Calculated properties

At the DFT (r2SCAN) level, the (130) face of ZrRhZn (Cmcm) (Rh termination above Zr) shows a surface energy per unit area of 1.62 J m-2.
According to DFT (r2SCAN), the (100) surface of Ca6Ag16N (Im-3m) (ending in half a plane of Ca2Ag4 over 4 Ag) has a surface energy per unit area of 0.94 J m-2.
According to DFT (r2SCAN), the (10-10) face of yttrium oxycyanamide (P63/mmc) (a half layer of CN2 termination above YO) has a surface energy per unit area of 0.86 J m-2.
At the DFT (r2SCAN) level, the (311) face of cubic Laves phase HfMo2 (a half layer of Mo termination above Hf) shows a surface energy per unit area of 2.84 J m-2.